W₃Ta₄BH (space group Amm2)
functional: r2SCAN meta-GGA
net magnetic moment: 0.04 μB/atom

Bi₂TlO₄Br (space group P4/nbm)
functional: r2SCAN+rVV10
formation energy: -1.20 eV/atom

ScCu₃S₄ (space group R3m)
functional: r2SCAN meta-GGA
density: 4.37 g/cm³
cohesive energy: 4.21 eV/atom
states at Fermi level: 0.413 per eV per atom

CoRbF₄ (space group P4/mmm), transition: Néel
functional: PBE+U linear response, mean field
mean-field Néel temperature by linear response: 520 K

BeFe₄B (space group P4/nbm)
functional: r2SCAN meta-GGA
density: 6.95 g/cm³
energy above competing phases: 4 meV/atom
cohesive energy: 4.95 eV/atom
states at Fermi level: 0.46 per eV per atom

Sr6CoInSi (space group Immm)
functional: r2SCAN meta-GGA
density: 3.66 g/cm³
energy above competing phases: 139 meV/atom
cohesive energy: 2.68 eV/atom
states at Fermi level: 0.35 per eV per atom

PdTeCl₂ (space group P1̄)
functional: r2SCAN+rVV10
density: 5.22 g/cm³
energy above competing phases: 4 meV/atom
cohesive energy: 3.05 eV/atom

Nb₅Zr₂Mg (space group P4/mmm)
functional: r2SCAN meta-GGA
bulk modulus: 102 GPa

ScCeCSe (space group P6₃mc)
functional: GGA-PBE
largest atomic moment: 0.46 μB
magnetisation: 0.10 T
size of the spin polarisation at Fermi level: 27 %
lead of parallel spins over the best other order: 3 meV per magnetic atom

PbFCl-type barium fluoride chloride
functional: HSE06 hybrid DFT
theoretical least direct gap: 6.81 eV

TiCrO₃ (space group P1̄)
functional: r2SCAN+U
theoretical least direct gap: 1.26 eV

UBaN₃ (space group Pm3̄m)
functional: GGA-PBE
net magnetic moment: 0.00 μB/atom